First-principles data

Formula	Case	Method	Remark	Result
C2H2 on an initially clean (100) surface of TiN	molecularly adsorbed at 0.86 per nm²	rev-vdW-DF2	the same calculation in r2SCAN+rVV10 missed its lab check	E_ads (negative for stable adsorption) -0.61 eV
H2_ad on the Si termination of tetragonal MoSi2(112) already bearing O adatoms at an areal density of 14.5 nm⁻²	lateral cell area: 1.24 nm²	RPBE//rev-vdW-DF2	the same calculation in rev-vdW-DF2 missed its lab check on clean surfaces; the surface itself rearranges; the layer has a lower arrangement that the search missed; may include a further rebuilding of the surface	adsorption energy (negative values indicate binding) 0.03 eV; change in adsorption energy relative to the clean surface (positive = weaker binding) 0.01 eV
Hacac adsorbed on Co/Si-terminated CoSi(100)	Hacac: acetylacetone (enol)	RPBE//rev-vdW-DF2	the same calculation in rev-vdW-DF2 missed its lab check	adsorption energy (negative values indicate binding) -0.10 eV; ΔE_f (vs. CH4(g), H2O(g), H2(g)) 6.02 eV
SiCl4/TiSi2(021) adsorption system (C49 phase, Si outermost layer, axes ordered a < c < b)	-	r2SCAN+rVV10//rev-vdW-DF2	the same calculation in rev-vdW-DF2 missed its lab check	adsorption energy (negative values indicate binding) -0.36 eV; ΔE_f (vs. HCl(g), SiH4(g), H2(g)) -3.68 eV
O2 adsorbed on Ru(0001) precovered with 2.0 tmm per nm²	1.02 nm² cell, tmm: trimethylenemethane	optB88-vdW//rev-vdW-DF2	the same calculation in rev-vdW-DF2 missed its lab check on clean surfaces; an adsorbed state may be short-lived; it may split as it lands	adsorption energy (negative values indicate binding) -2.47 eV
SiH3(NiPr2) on Si(100)-(2×1) with each dimer atom capped by a single F	molecularly adsorbed at 0.85 per nm²	HSE06-D3//r2SCAN+rVV10	not checked against measurements; at best metastable, as a reacted form is lower in r2SCAN+rVV10	E_ads (negative for stable adsorption) -0.57 eV
Sc(Me-amd)3 adsorbed on Al/Sc-terminated Al3Sc(111)	Me-amd: N,N'-dimethylacetamidinate	RPBE//rev-vdW-DF2	the same calculation in rev-vdW-DF2 missed its lab check	adsorption energy (negative values indicate binding) 0.29 eV; formation energy taking Sc(s), CH4(g), NH3(g) and H2(g) as the reference states 13.17 eV
atomic I adsorbed on Ni-terminated δ-Ni2Si(100) (axes b < a < c)	-	rev-vdW-DF2	this method missed its lab check	adsorption energy (negative values indicate binding) -3.11 eV; formation energy referenced to gas-phase HI and H2 -1.99 eV
NH3 on the (101) surface of α-cristobalite SiO2 carrying 4.9 Cl atoms per nm²	molecularly adsorbed at 0.61 per nm²	HSE06-D3//r2SCAN+rVV10	not checked against measurements	E_ads (negative for stable adsorption) -0.26 eV
MoCl5 on the (110) surface of molybdenum precovered with 8.0 chlorine atoms per nm²	lateral cell area: 1.12 nm²	rev-vdW-DF2	this method missed its lab check on clean surfaces; the layer rearranges into a higher form than its reference, and a lower one may exist; an adsorbed state may be short-lived	adsorption energy (negative values indicate binding) -1.10 eV
HfCp2Me2 adsorbed on bare RuO2(110)	molecularly adsorbed at 0.85 per nm²	vdW-DF2	the same calculation in r2SCAN+rVV10 missed its lab check; at best metastable, as a reacted form is lower in r2SCAN+rVV10	E_ads (negative for stable adsorption) -1.60 eV
NHNH_ads on rhodium (211)	-	r2SCAN+rVV10//rev-vdW-DF2	the same calculation in rev-vdW-DF2 missed its lab check; the slab's lower magnetic state isn't used	adsorption energy (negative values indicate binding) -3.02 eV; formation energy referenced to gas-phase NH3 and H2 0.56 eV
AlMeCl2 adsorbed on bare Ge(100), with buckled dimers (p(2×2))	molecularly adsorbed at 0.78 per nm²	r2SCAN+rVV10	this method missed its lab check; counts from the monomer, though the vapour can be largely dimers	E_ads (negative for stable adsorption) -1.69 eV
adsorbed H2S on β-Si3N4(0001) with surface densities of 6.0 nm⁻² OH and 6.0 nm⁻² NH	molecularly adsorbed at 0.67 per nm²	ωB97M-V//r2SCAN+rVV10	not checked against measurements; the surface is metastable, as it has a lower form	E_ads (negative for stable adsorption) -0.32 eV
Sn(NMe2)4 adsorbed on hydroxylated bixbyite Y2O3(111), with 3.1 bridging OH per nm²	molecularly adsorbed at 0.52 per nm²	r2SCAN+rVV10	not checked against measurements	E_ads (negative for stable adsorption) -2.27 eV
Ni(iPr-amd)2 adsorbed on Al/Ni-terminated NiAl(110) precovered with 2.4 CH3 per nm²	1.64 nm² cell, iPr-amd: N,N'-diisopropylacetamidinate	rev-vdW-DF2	this method missed its lab check on clean surfaces	adsorption energy (negative values indicate binding) -1.47 eV